Simulation summary

the (101) tetragonal Rh₂CoAl₃ surface (P4/mmm) (film 11.1 angstroms in thickness) was studied in HSE06, where its computed band gap equals 0.00 eV. Within r²SCAN, the (10-11) rhombohedral CoPt₄ surface (R-3m) (film 7.1 angstroms in thickness) is found to have a computed band gap of 0.00 eV. The (111) surface of Ta2Co6B (Fm-3m) (16.9 Å film) was studied in GGA-PBEsol, where its computed band gap equals 0.00 eV. the (110) L21 HfNi₂Ga surface (film 4.2 angstroms in thickness) was studied in GGA-PBEsol, where its computed band gap equals 0.00 eV. A (001) film of Au5Cu4 (about 7 Å thick) was studied in r²SCAN, where its computed band gap equals 0.00 eV. the (101) tetragonal InGa₂Te₄ surface (I-42m) (film 10.9 angstroms in thickness) was studied in AM05, where its computed band gap equals 0.22 eV. Within HSE06, the (110) surface of LaCu2SnSb (P4/nmm) (6.6 Å film) is found to have a computed band gap of 0.00 eV. Within HSE06, monoclinic ordered In₀.₂Al₀.₂Ga₀.₆Sb (Cm) is found to have a computed band gap of 0.79 eV. Within r²SCAN50, Cu2HgSiS2Te2 (Fmm2) is found to have a computed band gap of 3.09 eV. the (100) orthorhombic ordered Ga₀.₅Al₀.₅N surface (Pca2₁) (film 10.9 angstroms in thickness) was studied in HSE06@PBE, where its computed band gap equals 3.42 eV. A (11-20) slab of CaLa₂Ir (≈8-Å-thick layer with the outermost Ca substituted by Ba, indices in the ordered crystal's lattice basis) was studied in HISS, where its computed band gap equals 0.00 eV. Within GGA-PBEsol, the (110) tetragonal CrGeO₄ surface (I4₁md) (film 6.6 angstroms in thickness) is found to have a computed band gap of 0.00 eV.